Calculated properties

With TASK, we obtain for Cd1 S3 Te2 Zn4 (space group Imm2) a calculated minimum vertical band gap of 2.125 eV.
With vdW-DF3-opt2, we obtain for H1 Ta1 (space group Cccm) a N(E) within ~0.2 eV of EF of 0.238 states/eV per atom and an average Fermi velocity of 6.613 10⁵ m/s.